[RPBE//r2SCAN+rVV10] Cl-terminated m-HfO₂(1̄11) (9.2 Cl nm⁻²), reaction Hf(OiPr)3* + Cl* → Hf vacancy + HfCl(OiPr)3(g) at a top Hf atom (originally bonded to 4 O and 3 Cl), A = 1.31 nm² per surface cell (remark: not checked against measurements; includes the strain of a crowded layer; may include a rearrangement of the surface): E_des of the etch product = -0.64 eV
[HSE06-D3(BJ)//r2SCAN+rVV10] 6-coordinate surface site on α-AlF₃(011̄2), reaction Al(C2H5)* + 2 F* → Al vacancy + AlF2(C2H5)(g) at a top Al atom (originally bonded to 6 F), A = 1.92 nm² per surface cell (remark: not checked against measurements): E_des of the etch product = 5.00 eV
[HSE06-D3(BJ)//r2SCAN+rVV10] MnCl2(10-14), reaction Mn(acnac)* + Cl* → Mn vacancy + MnCl(acnac)(g) (acnac = 4-iminopent-2-en-2-olate) at a top Mn atom (originally bonded to 5 Cl), 1.58 nm² cell (remark: not checked against measurements): E_des of the etch product = 2.63 eV
[RPBE//r2SCAN+rVV10] β-ZrF₄(100) slab, reaction Zr(acnac)2* + 2 F* → Zr vacancy + ZrF2(acnac)2(g) (acnac = 4-iminopent-2-en-2-olate) at a top Zr atom (originally bonded to 6 F), A = 1.54 nm² per surface cell (remark: not checked against measurements; a state may be metastable; crowded by its periodic images): E_des of the etch product = -0.63 eV
[rev-vdW-DF2//r2SCAN+rVV10] CoCl₂ (101̄4) with one CoCl₂ unit added, reaction Co(en)* + 2 Cl* → CoCl2(en)(g) (en = ethylenediamine) at the added Co atom (originally bonded to 4 Cl), A = 1.49 nm² per surface cell (remark: not checked against measurements; its electronic state is in doubt): E_des of the etch product = 1.50 eV
[ωB97M-V//r2SCAN+rVV10] F-terminated m-ZrO₂(1̄11) (18.0 F nm⁻²), reaction Zr(CF3COO)3* + F* → Zr vacancy + ZrF(CF3COO)3(g) at a top Zr atom (originally bonded to 6 F; already out on the surface, 6.4 Å from its lattice site), 1.33 nm² cell of a rebuilt version of the surface (remark: not checked against measurements; includes a rearrangement of the surface; the surface has many rebuilt forms, and lower ones may exist; the surface is metastable, as it has a lower form): E_des of the etch product = 4.21 eV
[ωB97M-V//r2SCAN+rVV10] GaF3(01-12) at its sixfold site, reaction Ga(NMe2)* + 2 F* → Ga vacancy + GaF2(NMe2)(g) at a top Ga atom (originally bonded to 6 F), 2.01 nm² cell (remark: not checked against measurements; a state may be metastable): E_des of the etch product = 4.45 eV
[ωB97M-V//r2SCAN+rVV10] CuCl(110), reaction Cu(py)2* + Cl* → Cu vacancy + CuCl(py)2(g) (py = pyridine) at a top Cu atom (originally bonded to 3 Cl), 1.60 nm² cell (remark: not checked against measurements; the whole slab distorted, so it may not be the real surface): E_des of the etch product = 2.41 eV
[r2SCAN+rVV10] β-PbF₂(111) slab, reaction PbH* + F* → Pb vacancy + PbHF(g) at a top Pb atom (originally bonded to 7 F), A = 1.35 nm² per surface cell (remark: not checked against measurements; may include a rearrangement of the surface; the vacancy's form may be peculiar to r2SCAN+rVV10): E_des of the etch product = 2.41 eV
[HSE06-D3(BJ)//r2SCAN+rVV10] fluorinated α-phase Al₂O₃(0001) with 10.2 F per square nanometre, reaction Al(OiPr)2* + F* → Al vacancy + AlF(OiPr)2(g) at a top Al atom (originally bonded to 3 F and 3 O), 1.37 nm² cell of a rebuilt version of the surface (remark: not checked against measurements; the surface has many rebuilt forms, and lower ones may exist): E_des of the etch product = 6.79 eV
[r2SCAN+rVV10] CdF₂ surface with (111) orientation, reaction CdCl2* → Cd vacancy + CdCl2(g) at a top Cd atom (originally bonded to 7 F), A = 1.50 nm² per surface cell (remark: not checked against measurements): E_des of the etch product = 4.61 eV
[r2SCAN+rVV10] ScF3(100) at its fivefold site, reaction ScI2* + F* → Sc vacancy + ScFI2(g) at a top Sc atom (originally bonded to 5 F), 1.62 nm² cell (remark: not checked against measurements; a state may be metastable; includes a rearrangement of the surface; the vacancy's form may be peculiar to r2SCAN+rVV10): E_des of the etch product = 5.66 eV